{"formula": "gas-phase reaction SiH3(NsBu2) → SiH2(NsBu2) + H", "xc": "a collision-limit estimate on CCSD(T)//PBE0-D3(BJ)", "remark": "not checked against measurements", "log₁₀ of the upper-bound high-pressure-limit rate coefficient in s⁻¹ at 200 °C": -24.4, "log₁₀ of the upper-bound high-pressure-limit rate coefficient in s⁻¹ at 300 °C": -17.2, "log₁₀ of the upper-bound high-pressure-limit rate coefficient in s⁻¹ at 400 °C": -12.1}
{"formula": "NiPd₂Te₂", "sg": "#72", "case": "structure optimized with r2SCAN, axes chosen so that b > a > c", "xc": "r²SCAN + Boltzmann transport with a constant relaxation time", "remark": "this method missed its lab check on Hall coefficients for a constant mean free path; the mean Hall coefficient's sign depends on the scattering that is assumed", "ordinary Hall effect (OHE) coefficient in a weak a-axis magnetic field at 295 K (negative for electrons) [×10⁻¹⁰ m³/C]": 6.92, "weak-field ordinary Hall coefficient at 295 K with the magnetic field along the b axis [×10⁻¹⁰ m³/C]": -2.27, "low-field ordinary RH (295 K, H ∥ c) [×10⁻¹⁰ m³/C]": 0.472, "directionally averaged low-field Hall coefficient R0 at T = 295 K [×10⁻¹⁰ m³/C]": 1.71}
{"formula": "alpha-Al2O3", "sg": "R-3c", "case": "Zr on Al's site next to interstitial H, charge 0, C3 symmetry, local vibrational mode: the 2nd highest of 2, 2-fold degenerate", "xc": "HSE06 at r²SCAN's lattice", "harmonic vibrational frequency [cm⁻¹]": 1187}
{"formula": "acetone adsorbed on amorphous SiO2 with 4.1 F per nm²", "case": "coverage 0.69 per nm², reacted: its O on 1 Si, 1 of its C on 1 O, inserted into a surface bond, and in the surface 1 Si-O bond opened", "xc": "ωB97M-V//r²SCAN+rVV10", "remark": "not checked against measurements; one small patch, and a learned potential made the glass; the surface is metastable, as it has a lower form; other products may be lower", "reactive adsorption energy E_ads vs. gas-phase adsorbate (more negative = stronger binding) [eV]": -1.02}
{"formula": "dissociation of gaseous MoO₂(OH) into MoO₂ and OH", "xc": "CCSD(T)//ωB97X-D3(BJ)", "remark": "not checked against measurements; some of this molecule's thresholds have a large triples correction", "energy required to break the bond at T = 0 K [eV]": 4.93}
{"formula": "O-deficient, K-doped monoclinic ZrO₂ (P21/c), 6.25% of cation sites holding K and 4.69% of O sites empty for charge neutrality", "case": "zero external stress, random alloy modelled by one Zr₃₀K₂O₆₁ SQS", "xc": "r²SCAN+rVV10", "remark": "not checked against measurements", "bulk modulus (Voigt–Reuss–Hill average) [GPa]": 156, "GH [GPa]": 81}
{"formula": "In₂Bi", "sg": "#194", "case": "after r2SCAN structural relaxation", "xc": "HSE06 hybrid DFT", "remark": "without dispersion, so weakly bound layers or chains may lie too far apart", "ballistic conductance per unit area across the (0001) plane [×10¹⁵ S/m²]": 0.520, "ballistic conductance per unit area across the (101̄0) plane [×10¹⁵ S/m²]": 0.524, "ballistic conductance per unit area across the (112̄0) plane [×10¹⁵ S/m²]": 0.550, "ballistic conductance per unit area across the (101̄1) plane [×10¹⁵ S/m²]": 0.564}
{"formula": "N at the (101̄3)[12̄10] symmetric tilt boundary in hexagonal close-packed Ru", "case": "interstitially segregated, 4.5 solute atoms per square nanometre", "xc": "PBEsol + Landauer transport", "remark": "the same calculation in r2SCAN missed its lab check on pure metals' clean boundaries; may not be converged", "solute-induced increase in specific grain boundary resistance [fΩ m²]": 0.129, "areal resistance [fΩ m²]": 0.449, "average electron reflection coefficient [%]": 44.0, "Landauer conductance per unit area [×10¹⁵ S/m²]": 0.9808}
{"formula": "4H-SiC (P63mc) with As on 2.78% of the Si sites (1.3×10²¹ cm⁻³)", "case": "periodic array of neutral dopants, site beside 4 C (quasi-cubic), at the undoped r2SCAN lattice, site symmetry 3m, no spin-orbit coupling", "xc": "LAK on r²SCAN geometries", "remark": "the same calculation in HSE06 missed its lab check; another form is close in energy, and other methods may prefer it", "cc component of the optical mass tensor for undoped host bands rigidly filled to the same electron density [mₑ]": 0.707, "conductivity effective mass perpendicular to c (pristine host, rigid-band model, same electron density) [mₑ]": 0.387}
{"formula": "a free-standing (001) film of 6 cation layers cut from monoclinic (P21/c) Hf0.5Zr0.5O2", "case": "Hf and Zr in alternate planes, with 1 H2O taken up on each face per 27 Å² cell", "xc": "one-shot HSE06 on r²SCAN+rVV10 orbitals and geometries", "remark": "not checked against measurements; sensitive to the arrangement of H; the k-mesh can miss a band edge", "E_vac − E_VBM at the surface with the higher E_vac [eV]": 7.89, "ionisation energy on the lower-vacuum-level side [eV]": 7.79, "electron affinity of the surface with the higher vacuum level [eV]": 2.28, "E_vac − E_CBM on the side where the vacuum level is lower [eV]": 2.18, "calculated band gap Eg (counting any surface states) [eV]": 5.61}
{"formula": "loss of Cl⁻ from WOCl₄(C₂H₄) on gas-phase electron attachment to leave neutral WOCl₃(C₂H₄)", "xc": "B2GP-PLYP-D3(BJ)//ωB97X-D3(BJ)", "remark": "not checked against measurements", "thermochemical onset at 0 K [eV]": -0.69}
{"formula": "gas-phase reaction BiMe2Br → BiMe2 + Br", "xc": "ωB97M(2)//PBE0-D3(BJ)", "remark": "not checked against measurements", "bond strength as the dissociation enthalpy at T = 298 K [kJ mol⁻¹]": 279.5}
{"formula": "gaseous Co(PF3)3⁺", "case": "cation of: tris(trifluorophosphine)cobalt", "xc": "ωB97M-V//ωB97X-D3(BJ)", "multiplicity of the most stable spin state": 3}
{"formula": "*CH₃CH₂C → *CH₃CHC + *H on the N/Ti-terminated TiN(100) facet", "xc": "optB88-vdW//rev-vdW-DF2", "remark": "not checked against measurements", "ΔE_rxn (species adsorbed separately) [eV]": 0.49}
{"formula": "breaking of the silicon-hydrogen bond in Si(GeH₃)(SiH₃)₂-H (a molecular model of SiGe) by the F⁻ ion in water", "case": "associative pathway, 3 additional explicit waters, etchant concentration 1 mol/L", "xc": "r²SCAN-D4/SMD//B3LYP-D4", "remark": "this method missed its lab check", "Gibbs free energy of the reactant complex relative to the separated reactants at 25 °C [kJ mol⁻¹]": 34.5, "G(TS1) − G(separated reactants) for Si–F formation at 25 °C [kJ mol⁻¹]": 58.3, "Gibbs free energy of the intermediate (adduct) relative to the separated reactants at 25 °C [kJ mol⁻¹]": 49.2, "free energy of the Si–H cleavage/H-transfer transition state TS2 at 25 °C relative to the reactants at infinite separation [kJ mol⁻¹]": 114.8, "Gibbs free energy of the product complex relative to the separated reactants at 25 °C [kJ mol⁻¹]": -8.6}
{"formula": "gas-phase reaction ZnH(OtBu) → Zn + tBuOH", "xc": "transition-state theory on PBE0-D3(BJ)", "remark": "not checked against measurements", "log10(k∞/s⁻¹) at 200 °C": -14.3, "log10(k∞/s⁻¹) at 300 °C": -9.4, "log10(k∞/s⁻¹) at 400 °C": -5.9}
{"formula": "gas-phase reaction Sc(MeCp)3 → Sc(cyclo[C(CH2)CHCHCHCH])(MeCp) + MeCpH", "case": "MeCpH: 1-methylcyclopentadiene", "xc": "RPBE//PBE0-D3(BJ)", "remark": "not checked against measurements", "ΔH_298K of reaction [kJ mol⁻¹]": 112.1}
{"formula": "gas-phase dissociative ionization e⁻ + SnMe3(NHtBu) → SnMe2(NHtBu) + CH3⁺ + 2 e⁻", "xc": "r²SCAN-D4//ωB97X-D3(BJ)", "remark": "not checked against measurements", "thermochemical onset at 0 K [eV]": 12.66}
{"formula": "gaseous Ge(OEt)4", "case": "name: tetraethoxygermane", "xc": "ωB97X-D3(BJ)", "zero-point vibrational energy [eV]": 7.769}
{"formula": "gas-phase dissociative electron attachment e⁻ + Si(iPr)Cl2 → SiCl2 + iPr⁻", "xc": "B2GP-PLYP-D3(BJ)//ωB97X-D3(BJ)", "remark": "not checked against measurements", "thermochemical onset at 0 K [eV]": 2.13}
{"formula": "clean tungsten (110) surface", "case": "Mo(CO)6 adsorbed on a full inhibitor layer of 1,2,4-triazole (bound by triazole → C2H3N3*; 2.7 per nm²), less one molecule per cell,, surface cell area 1.48 nm²", "xc": "transition-state theory on optB88-vdW//r²SCAN+rVV10", "remark": "not checked against measurements; with estimated vibrations", "Arrhenius activation energy of molecular desorption at 250 °C [eV]": 4.34, "log10 of the rate coefficient for molecular desorption in s⁻¹ at 150 °C": -32.2, "log10 of the rate coefficient for molecular desorption in s⁻¹ at 250 °C": -22.3, "log10 of the rate coefficient for molecular desorption in s⁻¹ at 350 °C": -15.6}
{"formula": "β-Si₃N₄(0001) (θ_F = 6.0 nm⁻², θ_NH = 6.0 nm⁻²)", "case": "1.50 nm² supercell", "xc": "HSE06//r²SCAN+rVV10", "valence band edge of the top half of the slab, referenced to the vacuum level [eV]": -6.92, "E_CBM − E_vac for the slab's top half [eV]": -0.90}
{"formula": "cubic Y₂O₃", "case": "As_O defect, Δμi = 0 for all elements, relative to the elemental phases", "xc": "HSE06 hybrid DFT", "remark": "not checked against measurements", "defect formation energy with EF halfway between the VBM and CBM [eV]": 7.07, "preferred defect charge q with the electron chemical potential at mid-gap [e]": 1, "formation energy in the +3 charge state with the Fermi level at the valence band maximum [eV]": 0.01, "formation energy in the +1 charge state with the Fermi level at the valence band maximum [eV]": 4.25, "formation energy in the -1 charge state with the Fermi level at the valence band maximum [eV]": 11.17}
{"formula": "zinc-blende Si₀.₅Ge₀.₅", "case": "(P_Ge–V_Si) defect complex, an ordered alloy, charge 0, spin 1/2, about Cs symmetry, nucleus: Ge with 4 Si at 2.40 to 2.41 Å, 3.99 Å from the atom with the most spin, mean of 2 alike", "xc": "DD-PBE0 on HSE06 geometries", "remark": "the isotropic part lacks core polarization", "⁷³Ge isotropic HF parameter a [MHz]": -9.97, "anisotropic ⁷³Ge hyperfine coupling constant b (A∥ = a + 2b) [MHz]": -2.16}
{"formula": "NiCl2(10-14)", "case": "reaction Ni(OH)2* → Ni vacancy + Ni(OH)2(g) at a top Ni atom (originally bonded to 5 Cl), 1.44 nm² cell", "xc": "r²SCAN+rVV10", "remark": "not checked against measurements", "desorption energy of the volatile etch product [eV]": 4.40}
{"formula": "reaction Sc(acac)3* → Sc(acac)2* + acac* on Al/Sc-terminated Al3Sc(111)", "case": "acac: acetylacetonate", "xc": "RPBE//rev-vdW-DF2", "remark": "this method puts whole depositions too far uphill", "ΔE_rxn (species adsorbed separately) [eV]": 0.12}
{"formula": "F on O's site in amorphous In-Zn oxide (In:Zn = 1:1)", "case": "at an O site originally bonded to Zn at 1.97 Å, Zn at 1.98 Å, Zn at 2.02 Å, In at 2.21 Å", "xc": "HSE06 hybrid DFT", "remark": "a learned potential made the glass; not checked against measurements; one site in one model", "reaction energy Er for occupying the vacant O site from ½F₂ (charge state going from 0 to +1, electron chemical potential at the CBM, negative if downhill) [eV]": -5.33, "reaction energy Er for occupying the vacant O site from ½F₂ (charge state going from +2 to +1, electron chemical potential at the CBM, negative if downhill) [eV]": -4.39}
{"formula": "Si₄O₅N₂ on (001)-oriented Si", "case": "Si dangling bond (backed by three Si, a centre of the Pb family) with added F near the interface, located in Si, interface 1 at a distance of 0.9 Å", "xc": "r2SCAN meta-GGA", "remark": "one site in one model; shallow levels aren't counted; a lower structure may be missing", "most stable charge state over the full Si bandgap [e]": 0.00}
{"formula": "adsorbed HF + adsorbed O → adsorbed OH + adsorbed F over Mo(321)", "xc": "rev-vdW-DF2", "remark": "this method missed its lab check", "E_act vs. separately adsorbed reactants [eV]": 0.03}
{"formula": "near-interfacial V_O defect with one N atom added, a-HfO₂ on a-InGaZn₄O₇", "case": "z = 0.2 Å into amorphous HfO₂, with z = 0 at interface 1", "xc": "HISS", "remark": "one site in one model; includes a wider rearrangement of the stack; not checked against measurements", "nitrogen binding energy (positive when bound, relative to the free atom) for a charge-conserving reaction at q = +1 [eV]": 3.69}
{"formula": "neutral Tl atom interacting with a neutral Bi atom in vacuum", "case": "lowest-energy state found, classical scattering from the repulsive branch, Bi incident on Tl at rest, as a function of laboratory energy", "xc": "scalar-relativistic r²SCAN", "remark": "not checked against measurements", "elastic stopping cross section at 202 eV [eV Å²]": 641, "elastic stopping cross section at 607 eV [eV Å²]": 1300, "elastic stopping cross section at 2023 eV [eV Å²]": 2580, "elastic stopping cross section at 6068 eV [eV Å²]": 4430}
{"formula": "amorphous oxide with a metal composition of In:Ga:Zn = 2:1:1", "case": "O atom (bonded to 3 In; 2.82 Å from the defect) at an O vacancy holding one H (charge -1; as H on metal; the missing O was bonded to 3 In and 1 Zn; nearest metals In at 2.0 Å, In at 2.1 Å, Zn at 2.3 Å, In at 2.5 Å and Zn at 3.3 Å)", "xc": "HSE06 on r²SCAN geometries", "remark": "such values missed their lab check; a learned potential made the glass; it may ionize in a larger cell; metals trap two of the electrons, and in HSE06 such forms are almost never as stable as charge +1; includes a lasting rearrangement of the glass", "NQCC C_Q for ¹⁷O [MHz]": 5.66}